gaseous SnEtCl2, name: dichloro(ethyl)tin
functional: G0W0@ωB97X-D3(BJ)//ωB97X-D3(BJ)
remark: not checked against measurements
IE of occupied level 13, numbered from the top with degenerate levels merged: 16.1 eV
IE of occupied level 14, numbered from the top with degenerate levels merged: 16.4 eV
IE of occupied level 15, numbered from the top with degenerate levels merged: 20.9 eV
IE of occupied level 16, numbered from the top with degenerate levels merged: 24.2 eV
IE of occupied level 17, numbered from the top with degenerate levels merged: 24.6 eV
IE of occupied level 18, numbered from the top with degenerate levels merged: 24.8 eV

gaseous IrF4, name: iridium tetrafluoride
functional: G0W0@ωB97X-D3(BJ)//ωB97X-D3(BJ)
remark: not checked against measurements
IE of occupied level 13, numbered from the top with degenerate levels merged: 18.0 eV
IE of occupied level 14, numbered from the top with degenerate levels merged: 18.6 eV
IE of occupied level 15, numbered from the top with degenerate levels merged: 19.1 eV
IE of occupied level 16, numbered from the top with degenerate levels merged: 19.3 eV
IE of occupied level 17, numbered from the top with degenerate levels merged: 19.7 eV
IE of occupied level 18, numbered from the top with degenerate levels merged: 37.1 eV